First-principles data

With DFT-r2SCAN, we obtain for Ca4C3 (calcium carbide) in #12 a net spin moment of 0.0 μ_B/atom.